Calculations on Au7Ag2 (P-31m) with SevenNet-l3i5 (machine-learned potential) yield an elastic constant C44 of 9.79 GPa, a ν (Hill average) of 0.445, a polycrystalline longitudinal sound velocity of 2.964 km s⁻¹, an isotropic aggregate V_S of 0.933 km s⁻¹ and a Debye characteristic temperature from elastic data of 120.6 K.
Calculations on Mn2Zr2CGe2 (I4/mmm) with PBEsol yield an elastic constant C44 of 74.38 GPa, a ν (Hill average) of 0.252, a polycrystalline longitudinal sound velocity of 6.488 km s⁻¹, an isotropic aggregate V_S of 3.734 km s⁻¹ and a Debye characteristic temperature from elastic data of 511.2 K.
Calculations on PtNi4Al5 (P4/m) with SevenNet-l3i5 (machine-learned potential) yield an elastic constant C44 of 66.85 GPa, a ν (Hill average) of 0.406, a polycrystalline longitudinal sound velocity of 5.233 km s⁻¹, an isotropic aggregate V_S of 2.082 km s⁻¹ and a Debye characteristic temperature from elastic data of 301.6 K.
Calculations on HfInTe2 (R-3m) with PET-OMat-S (machine-learned potential) yield an elastic constant C44 of 2.79 GPa and a ν (Hill average) of 0.332.
With PET-OMat-S (machine-learned potential), we obtain for Mg2ScAl (I4/mmm) an elastic constant C44 of 46.48 GPa, a ν (Hill average) of 0.240, a polycrystalline longitudinal sound velocity of 6.371 km s⁻¹, an isotropic aggregate V_S of 3.724 km s⁻¹ and a Debye characteristic temperature from elastic data of 445.8 K.
With PBEsol, we obtain for ZnAlSbSe (R3m) an elastic constant C44 of 24.87 GPa, a ν (Hill average) of 0.285, a polycrystalline longitudinal sound velocity of 4.411 km s⁻¹, an isotropic aggregate V_S of 2.419 km s⁻¹ and a Debye characteristic temperature from elastic data of 271.5 K.
With PET-OMAD-S (machine-learned potential), we obtain for Nb5Al3C (P63/mcm) an elastic constant C44 of 90.59 GPa, a ν (Hill average) of 0.266, a polycrystalline longitudinal sound velocity of 6.163 km s⁻¹, an isotropic aggregate V_S of 3.478 km s⁻¹ and a Debye characteristic temperature from elastic data of 462.7 K.
With PET-OMat-S (machine-learned potential), we obtain for VTl2F4 (I4/mmm) an elastic constant C44 of 1.63 GPa and a ν (Hill average) of 0.396.